First-principles data

| formula | space group | case | method | remark | result |
|---|---|---|---|---|---|
| SiC | F-43m | Cu on Si's site at the Si core of the 90° Shockley partial, Burgers vector 1/6⟨112⟩, line along ⟨110⟩, glide plane (111), core structure: glide set, with the double-period reconstruction, one defect per 12.3 Å of line | DFT (r2SCAN) | this method missed its lab check in Si | defect–dislocation binding energy for q = 0, positive for attraction 2.74 eV; defect–dislocation binding energy for q = +1, positive for attraction 3.33 eV; defect–dislocation binding energy for q = -1, positive for attraction 2.46 eV |
| cubic Si (elemental silicon) | Fd-3m | interstitial S at the perfect 60° dislocation, Burgers vector 1/2⟨110⟩, line along ⟨110⟩, glide plane (111), core structure: glide set, with a 5/7 ring and its core atoms paired along the line, one defect per 15.4 Å of line | DFT (r2SCAN) | this method missed its lab check | dislocation binding energy for a Fermi level 0.21 eV above the valence band maximum, positive if attractive 2.73 eV; dislocation binding energy for a Fermi level 0.34 eV above the valence band maximum, positive if attractive 2.73 eV |